Computed values

Within LAK, H-phase AlTi₂C is found to have a density of states within about 0.4 eV of the Fermi level of 0.347 states/eV per atom.

A neutral Pd monovacancy (V_Pd) in Zn₇Pd₂Zr₃ (space group C2/m, #12) (cell size N_atoms = 36) was studied in HSE, where its density of states within about 0.4 eV of the Fermi level equals 0.635 states/eV per atom.

Ca2CuZn4Ge3 (space group P-4m2) was studied in GGA-PBEsol, where its density of states within about 0.4 eV of the Fermi level equals 0.263 states/eV per atom.

Within optB86b-vdW, Ge₅Si₂C₉ (space group Pm, #6) is found to have a density of states within about 0.4 eV of the Fermi level of 0.146 states/eV per atom.

A neutral Ge-on-Sn antisite in La2Cu2GeSn (space group P-6m2) (24-atom cell) was studied in r²SCAN, where its density of states within about 0.4 eV of the Fermi level equals 0.399 states/eV per atom.

A neutral Pd-on-Sb antisite (Pd_Sb) (9-fold site) in Pd₆SrSb₄ (space group P6̄m2, #187) (cell size N_atoms = 33) was studied in r²SCAN, where its density of states within about 0.4 eV of the Fermi level equals 0.506 states/eV per atom.

Within GGA-PBEsol, Co replacing Si (Co_Si) in NiSi (space group Pmmn, #59) (25% Co doping) is found to have a density of states within about 0.4 eV of the Fermi level of 0.795 states/eV per atom.

Nb replacing Ta (Nb_Ta) (site 1 of 2) in AlTa₄B₁₀ (space group P6/mmm, #191) (25% Nb doping) was studied in WC, where its density of states within about 0.4 eV of the Fermi level equals 0.261 states/eV per atom.

Ag₃CuZn₄ (space group R3̄m, #166) was studied in r²SCAN, where its density of states within about 0.4 eV of the Fermi level equals 0.254 states/eV per atom and its energy of mixing from ZnAg and ZnCu in the Fd-3m structure equals 25.89 meV/atom.

Within HSE, TaAuZn2 (space group Cmmm) is found to have a density of states within about 0.4 eV of the Fermi level of 0.304 states/eV per atom.

A neutral Zr vacancy (site 2 of 3) in Zr3S4Te2 (space group P3m1) (36-atom cell) was studied in rev-vdW-DF2 (remark: doubtful: the cell, or its vacuum, may be too small for this result), where its density of states within about 0.4 eV of the Fermi level equals 0.277 states/eV per atom.

Sr3Ti2RuO9 (space group P-3m1) was studied in r2SCAN+rVV10, where its density of states within about 0.4 eV of the Fermi level equals 0.150 states/eV per atom, its spin polarisation near the Fermi level equals -97.89 % and its largest spin moment on one atom equals 1.245 μB.

TiO (space group Fm-3m) was studied in GW (G₀W₀@PBEsol), where its density of states within about 0.4 eV of the Fermi level equals 0.732 states/eV per atom.

WSi₄C₅ (space group R3m, #160) was studied in r2SCAN+rVV10, where its density of states within about 0.4 eV of the Fermi level equals 0.194 states/eV per atom.

N replacing O (N_O) in a sheet of TlOsOCl₄ (substitution level 1/4) was studied in GGA-PBEsol, where its density of states within about 0.4 eV of the Fermi level equals 0.521 states/eV per atom.

Within r²SCAN, Cu₆Mg₆Ca (space group C2/m, #12) is found to have a density of states within about 0.4 eV of the Fermi level of 0.391 states/eV per atom.

Within GGA-PBEsol, Sr replacing K (Sr_K) in a sheet of OsKOBr₄ (substitution level 1/4) is found to have a density of states within about 0.4 eV of the Fermi level of 0.688 states/eV per atom and a largest spin moment on one atom of 0.000 μB.

Within HSE, 211 MAX phase AlNb₂C is found to have a density of states within about 0.4 eV of the Fermi level of 0.302 states/eV per atom.

Within r²SCAN, a neutral C monovacancy (V_C) (next to 4 Hf and 2 Ta) in Ta₂Hf₂C₃N (space group Pmmm, #47) (cell size N_atoms = 32) is found to have a density of states within about 0.4 eV of the Fermi level of 0.266 states/eV per atom.

Pt2NiPdAu2Ga2 (space group P4mm) was studied in GGA-PBEsol, where its density of states within about 0.4 eV of the Fermi level equals 0.327 states/eV per atom and its energy of mixing from PtPdAuGa and PtNiAuGa in the P4mm structure equals 16.11 meV/atom.

Within MS-B86bl, Pb replacing vanadium (Pb_V) in tetragonal rutile VO₂ (substitution level 1/8) is found to have a density of states within about 0.4 eV of the Fermi level of 0.329 states/eV per atom, a spin polarisation near the Fermi level of 97.03 %, a net spin moment of the cell of 7 μB and a largest spin moment on one atom of 1.260 μB.

A neutral Si vacancy (site 1 of 3) in Sr2Pt3PdSi4 (space group P-4m2) (30-atom cell) was studied in GGA-PBEsol, where its density of states within about 0.4 eV of the Fermi level equals 0.524 states/eV per atom.

Within r2SCAN+D3(BJ)-ATM+SOC, ordered Ta₀.₅Nb₁.₅Ru (space group Amm2, #38) (remark: doubtful: the average over energy may be far from the value at the Fermi level itself, and can even change the other way) is found to have a density of states within about 0.4 eV of the Fermi level of 0.806 states/eV per atom.

Within r2SCAN+SOC, Ni₃Mo₄ (space group Cmmm, #65) is found to have a density of states within about 0.4 eV of the Fermi level of 1.087 states/eV per atom.

A neutral Ti monovacancy (V_Ti) (site 1 of 2) in ordered Ta₁.₅Nb₀.₅TiC₃ (space group P3m1, #156) (cell size N_atoms = 48) was studied in r2SCAN+SOC, where its density of states within about 0.4 eV of the Fermi level equals 0.272 states/eV per atom.

Within N12, G-phase Al₁₆Co₇Ti₆ is found to have a density of states within about 0.4 eV of the Fermi level of 0.732 states/eV per atom.

Neutral interstitial Sc (Scᵢ) in Ga₉Hf₂Sc (space group P4/mmm, #123) (cell size N_atoms = 48) was studied in HSE, where its density of states within about 0.4 eV of the Fermi level equals 0.303 states/eV per atom.

Mg₂BaGe₂ (space group I4/mmm, #139) was studied in GGA-PBEsol, where its density of states within about 0.4 eV of the Fermi level equals 0.356 states/eV per atom.

Within r²SCAN, Mg8YAg4 (space group C2/m) is found to have a density of states within about 0.4 eV of the Fermi level of 0.467 states/eV per atom.

A neutral Te vacancy (site 3 of 3) in Cu2GeTe3 (space group Fdd2) (24-atom cell) was studied in HSE03, where its density of states within about 0.4 eV of the Fermi level equals 0.300 states/eV per atom.

Within HSE, PtPb3Bi (space group P42/mnm) is found to have a density of states within about 0.4 eV of the Fermi level of 0.380 states/eV per atom.

Si substituting for Ge (4-fold site) in Sr2Pt4AlGe3 (space group P-4m2) (1 in 12) was studied in OFR2, where its density of states within about 0.4 eV of the Fermi level equals 0.538 states/eV per atom.